Simulation summary

[DFT (r2SCAN)] triclinic CaSi2O5: bulk modulus K = 136 GPa; vs experiment: CaSi2O5 (titanite structure, A2/a, C2/c): bulk modulus 178.2 GPa (isothermal, high-pressure phase, K' fixed at 4, high-pressure X-ray diffraction)
[DFT (r2SCAN)] RbAgHfSe3 (space group Cmcm): bulk modulus K = 35 GPa